Formula & Symmetry & System & experiment & Functional & Remark & Result \\
\hline
BaCoV2O8 & P-3 & - & - & r2SCAN+U & - & distance between the nearest vanadium and oxygen atoms 1.66 Å; distance between the nearest cobalt and oxygen atoms 1.85 Å; distance between the nearest barium and oxygen atoms 2.92 Å \\
Li4Sn3S8 & R-3m & - & - & r²SCAN & - & ab-plane effective electron mass 0.43 m_0; electron mass parallel to the c-axis 0.54 m_0 \\
Gd$_{5}$Sn$_{3}$ & #193 & - & - & r²SCAN & - & density of states at the Fermi level with spin-orbit coupling 0.30 per eV per atom \\
MgFeRh4Al2 & P4/mmm & - & - & r²SCAN & - & relative change in magnetic moment per unit volumetric strain, (dM/M)/(dV/V) 0.35; hydrostatic bulk modulus 193 GPa \\
ZrCuZnSn & #47 & - & - & r²SCAN & - & avg. Bader vol. (Zr) 15.0 Å³; avg. Bader vol. (Cu) 16.2 Å³; avg. Bader vol. (Zn) 16.3 Å³; avg. Bader vol. (Sn) 22.6 Å³ \\
aluminum diboride & #191 & - & Young's modulus = 500 GPa (platelet), density = 3.19 g/cm³ (hexagonal, X-ray), bulk modulus = 170 GPa & r²SCAN & - & shear modulus 125 GPa; Young's modulus 309 GPa; Poisson coefficient 0.23; mass per unit volume 3.18 g cm⁻³; hydrostatic bulk modulus 188 GPa; universal anisotropy factor A$_{U}$ 4.8 \\
Gd$_{2}$PtAl$_{6}$Si$_{4}$ & #166 & - & - & r²SCAN & - & ε$_{1}$ at 633 nm 7.1; imaginary part of the dielectric function at 633 nm 23 \\
ordered Cs$_{0.2}$K$_{0.8}$Cl & #71 & - & - & r2SCAN+rVV10 shifted to the HSE06 gap & - & refractive index extrapolated to infinite wavelength 1.55; high-frequency dielectric constant ε$_{∞}$ 2.41; 589 nm refractive index 1.57; zero-frequency electronic birefringence Δn(0) 0.003; birefringence (λ = 589 nm) 0.003; V$_{d}$ 50 \\
ZnMnInS$_{4}$ & #74 & - & - & r²SCAN & - & shear modulus 21.0 GPa; Young's modulus 57.8 GPa; Poisson coefficient 0.38; mass per unit volume 4.31 g cm⁻³; hydrostatic bulk modulus 79.7 GPa; universal anisotropy factor A$_{U}$ 11 \\
La$_{2}$Co$_{3}$CuGe$_{4}$ & #115 & - & - & r²SCAN & - & 5d-projected local density of states at the Fermi level per eV per lanthanum atom 0.60; 4f-projected local density of states at the Fermi level per eV per lanthanum atom 0.088; 3d-projected local density of states at the Fermi level per eV per cobalt atom 1.06; 3d-projected local density of states at the Fermi level per eV per copper atom 0.089; 4s-projected local density of states at the Fermi level per eV per germanium atom 0.024; 4p-projected local density of states at the Fermi level per eV per germanium atom 0.34 \\
tricopper silicide & #25 & - & - & r²SCAN & - & Si-site V$_{zz}$ 2.12 ×10²¹ V/m²; EFG asymmetry (Si) 0.68 \\
MgPtCuZn & I-4m2 & - & - & r²SCAN & metallic, and in good metals electrons carry most of the heat & ratio of bulk modulus to shear modulus 3.14; longitudinal sound velocity 4.29 km/s; transverse elastic wave velocity v$_{t}$ 2.03 km/s; v$_{m}$ 2.28 km/s; Debye temperature (Θ$_{D}$) 281 K; minimum lattice contribution to the thermal conductivity 0.79 W/m-K \\
Ti$_{3}$Ru$_{4}$Zn & #166 & - & - & r²SCAN & - & absorption cross section per unit volume of a small sphere in water from 400 to 700 nm 6.8 μm²/μm³; absorption cross section per unit volume of a small sphere in water from 700 to 1350 nm 4.5 μm²/μm³ \\
Fr$_{2}$AgAuCl$_{6}$ & #139 & - & - & r2SCAN+rVV10 & - & density-of-states mass of conduction electrons 2.6 m_0; effective density of states in the conduction band at 300 K 1e+20 cm⁻³; gap to the next-higher conduction band 3.34 eV; hole effective mass 0.49 m_0; effective hole mass for density of states calculations 1.4 m_0; VB effective density of states at 300 K 4e+19 cm⁻³ \\
Ca$_{3}$SeF$_{3}$ & #148 & - & - & r²SCAN & - & Ca-site V$_{zz}$ 1.62 ×10²¹ V/m²; EFG asymmetry (Ca) 0.37; magnitude of the Ca quadrupole coupling constant 1.60 MHz; highest zero-field quadrupole resonance frequency of the Ca nuclei 0.338 MHz; Se-site V$_{zz}$ 2.91 ×10²¹ V/m²; EFG asymmetry (Se) 0.00 \\
CaAgGaF$_{6}$ & #163 & - & - & r²SCAN & - & shear modulus 14.7 GPa; Young's modulus 40.1 GPa; Poisson coefficient 0.36; mass per unit volume 4.23 g cm⁻³; hydrostatic bulk modulus 37.6 GPa; universal anisotropy factor A$_{U}$ 1.6 \\
CrNi9Si2 & P4/mmm & - & - & r²SCAN & - & lightness (L*) 84; CIELAB red-green coordinate a* 2; CIELAB b* 2; C* 3 \\
Hf$_{3}$Ni$_{4}$Sb$_{4}$ & #121 & 121Sb Mössbauer spectroscopy & - & r²SCAN & - & mean IS (vs. InSb) 2.37 mm/s \\
ScHf & #166 & - & - & r²SCAN & - & Sc-site V$_{zz}$ -1.67 ×10²¹ V/m²; EFG asymmetry (Sc) 0.00; magnitude of the Sc quadrupole coupling constant 8.86 MHz; highest zero-field quadrupole resonance frequency of the Sc nuclei 1.90 MHz; Hf-site V$_{zz}$ 9.95 ×10²¹ V/m²; EFG asymmetry (Hf) 0.00 \\
Na$_{2}$SrPaF$_{8}$ & #119 & - & - & r²SCAN & - & average Na Bader charge 0.92 e; average Sr Bader charge 1.72 e; average Pa Bader charge 2.93 e; average F Bader charge -0.81 e \\
SrPtF$_{6}$ & #166 & - & - & r2SCAN shifted to the HSE06 gap & - & direct-transition absorption onset at α = 1 × 10⁴ cm⁻¹ 5.01 eV; calculated onset energy in excess of the band gap E$_{g}$ 0.21 eV; direct-transition absorption onset at α = 10 × 10⁴ cm⁻¹ 7.07 eV; absorption coefficient at 589 nm from direct transitions 0.00 per μm; ideal solar cell efficiency η (thickness L = 0.5 μm, direct absorption) 0.0 % \\
BaAu$_{11}$Si & #12 & - & - & r²SCAN & - & lightness (L*) 83; CIELAB red-green coordinate a* 2; CIELAB b* 12; C* 12 \\
Hf$_{2}$NbMn$_{8}$Al & #156 & - & - & r²SCAN & - & formation energy -0.1 eV/atom \\
YSc$_{2}$Ni$_{4}$Ge$_{4}$ & #71 & - & - & r²SCAN & - & absorption cross section per unit volume of a small sphere in water from 400 to 700 nm 13 μm²/μm³; absorption cross section per unit volume of a small sphere in water from 700 to 1350 nm 4.3 μm²/μm³ \\
ordered Rb$_{0.5}$K$_{1.5}$O$_{3}$ & #167 & - & - & r²SCAN & - & volume 20 Å³/atom \\
Sc$_{3}$NiPd$_{2}$ & #164 & - & - & r²SCAN & - & absorptive part of the interband relative permittivity at 0.5 eV 5.5; absorptive part of the interband relative permittivity at 0.75 eV 10; absorptive part of the interband relative permittivity at 1 eV 14; absorptive part of the interband relative permittivity at 1.25 eV 9.0; absorptive part of the interband relative permittivity at 1.5 eV 6.3; absorptive part of the interband relative permittivity at 2 eV 7.1 \\
Ni$_{2}$Zn$_{5}$ & #127 & - & - & r²SCAN & - & Ni-site V$_{zz}$ -1.49 ×10²¹ V/m²; EFG asymmetry (Ni) 0.58; magnitude of the Ni quadrupole coupling constant 5.85 MHz; highest zero-field quadrupole resonance frequency of the Ni nuclei 3.09 MHz \\
Mg$_{3}$Cu$_{4}$Ga$_{2}$ & #12 & - & - & r²SCAN & - & spectral position of the reflectivity minimum 460 nm; minimum reflectance of the dip 54 % \\
BaPdPtSn & R3m & - & - & r²SCAN & - & plasma frequency 5.48 eV; root mean square (RMS) electron velocity on the Fermi surface 7.49 ×10⁵ m/s; λ × ρ$_{0}$ 13.3 ×10⁻¹⁶ Ω m²; lowest plasma frequency ω$_{p}$ 1.72 eV; highest plasma frequency ω$_{p}$ in any direction 6.60 eV; best-axis ρλ 9.27 ×10⁻¹⁶ Ω m² \\
Ca$_{3}$Au$_{3}$Zn$_{8}$ & #71 & - & - & r²SCAN & - & formation energy -0.4 eV/atom \\
nickel phosphate & #2 & - & - & r2SCAN+U & - & n(Ni 3d) per atom summed over filled states 8.2; occupied Ni 3d band centre relative to the VBM -2.75 eV; n(P 3p) per atom summed over filled states 1.0; occupied P 3p band centre relative to the VBM -5.53 eV; n(O 2p) per atom summed over filled states 5.1; occupied O 2p band centre relative to the VBM -3.32 eV \\
LuNi$_{2}$SiH & #63 & - & - & r²SCAN & - & average imaginary part of the interband relative permittivity (800–2500 nm) 14 \\